At the r2SCAN level, a (001)-oriented B1 Mo1 Tc2 surface (Cmcm) shows a surface formation energy of 3.40 J m⁻². At the r2SCAN+rVV10 level, RbAlI3 (P21/c) shows a mean atomic volume of 42.8 Å³/atom.